Simulation summary

formula, symmetry, system, functional, result, measured
monoclinic zirconium disilicide, C2/c, "Pt-for-Si substitution (PtSi) (next to 4 Si and 4 Zr), 1 in 20", r2SCAN, density of states within about 0.4 eV of the Fermi level 0.256 states/eV per atom, -
FeCo5Zn2, I4/mmm, -, PET-OMat-S (machine-learned potential), formation energy -0.01 eV/atom, -
Cu5Al, -, "(10-10) film, about 8 Å thick ({11-20} on the underlying hexagonal axes), with Ag for the outermost Cu", PBEsol, density of states within about 0.2 eV of the Fermi level 0.329 states/eV per atom, -
tetragonal LaAu₂Ge₂, I4/mmm, "neutral vacant La site (VLa), 25-atom cell", PBEsol, density of states within about 0.4 eV of the Fermi level 0.337 states/eV per atom, -
rhombohedral zirconium disulphide, R-3m, "nanosheet, 5 layers", HISS, theoretical smallest direct gap 3.016 eV, -
(11-20)-oriented trigonal Co₄NiCu surface, P3m1, 6.1 Å film, vdW-DF, density of states within about 0.2 eV of the Fermi level 1.088 states/eV per atom; spin polarisation near the Fermi level -77.24 %; largest spin moment on one atom 1.909 μB, -
tetragonal Nb₃In, P4/mmm, -, vdW-DF-cx, theoretical band gap 0.00 eV, "Nb3In (Pm-3n): band gap = 0 eV (a metal, no gap)"
TiIr2In, P4/mmm, "(110) surface, 8.4 Å film", r2SCAN, density of states within about 0.2 eV of the Fermi level 0.633 states/eV per atom, -